Calculated properties

Ga₃Al₃As₅Sb (space group Cm, no. 8), +1% equibiaxial strain in (001) by DFT (r2SCAN) => largest Sb–ligand distance in the first coordination shell 2.627 angstrom, lattice strain perpendicular to the (001) planes -0.451 %
BaCuIrAs₂ (space group I4̄m2, no. 119) by SevenNet-l3i5 (machine-learned potential) => Hill-averaged shear modulus GH 20.96 GPa, Hill Young's modulus EH 56.91 GPa, largest normal-mode wavenumber at the simulation cell's Brillouin-zone center 213.9 1/cm, Voigt-Reuss-Hill Poisson ratio ν_VRH 0.357, polycrystalline longitudinal sound velocity 3.356 km s⁻¹, transverse elastic wave velocity in the polycrystal 1.581 km s⁻¹
Ag2AsO3F (space group C2/c), -3% uniaxial strain along [100] by DFT (PBEsol) (remark: doubtful: the gap is so narrow that the bands may be crossed or inverted) => calculated lowest direct bandgap 0.064 eV
Mo₃ReS₈ (space group P6̄m2, no. 187), [112̄0] axis strained uniaxially by +2% by rev-vdW-DF2 => calculated band gap 0.00 eV